Simulation summary

Compound & Symmetry & System & Theory & Remark & Elastic strain energy [meV atom⁻¹] \\
\hline
NbHfPb2O6 & #123 & +1% strain applied along the [001] axis & GGA-PBE & doubtful: it includes the strain energy of another functional's geometry & -1.764 \\